## SiO2(101) (α-cristobalite, 4.9 single silanols/nm²), reaction O-W(NtBu)2(NMe2)* + NH3 → O-W(NtBu)(NH2)(NHtBu)(NMe2)* (addition across a double bond; following O-H* + W(NtBu)2(NMe2)2 → O-W(NtBu)2(NMe2)* + HNMe2; the grafted W is bonded to one O of the surface), 1.63 nm² cell
r²SCAN+rVV10 results
remark: not checked against measurements
E_TS relative to the separated reactants: 0.84 eV
reverse barrier: 0.71 eV

## amorphous GeS2, reaction S-S + HBr → S-Br + H-S of one molecule with one S-S bond, at one 2.06 Å bond picked for a low product, with the attacked S bonded to 1 S and 1 Ge, and the leaving S to 1 S and 1 Ge at an angle of 114° to the bond
r²SCAN+rVV10 results
remark: barely checked against measurements; a learned potential made the glass; probably about 0.2 eV too low, to judge by coupled cluster on molecules
energy of the transition state with respect to the separated reactants (free molecule and glass): 1.26 eV
reaction barrier measured from the molecule's most stable state beside the bond: 1.76 eV